Calculations on Co3InN (Pm-3m) with HSE06 hybrid DFT yield a net moment of 0.60 μB/atom. Calculations on a substitutional lead impurity at the cadmium site in TiCd (P4/nmm) (doped with 5.56% lead) with DFT (PBEsol) yield a density of states within about 0.4 eV of the Fermi level of 0.677 states/eV per atom.